Computed values

## V_O–2F complex near the interface of m-HfO₂(001) on a-SiO₂, m-HfO₂ side of interface 1, defect-interface separation 0.7 Å
DFT (r2SCAN) results
remark: one site in one model; includes a wider rearrangement of the stack; not checked against measurements
binding energy (positive if bound) relative to 2 free F atoms (charge +2 before and after): 6.54 eV
binding energy (positive if bound) relative to 2 free F atoms (Fermi level at the VBM of monoclinic HfO2): 6.54 eV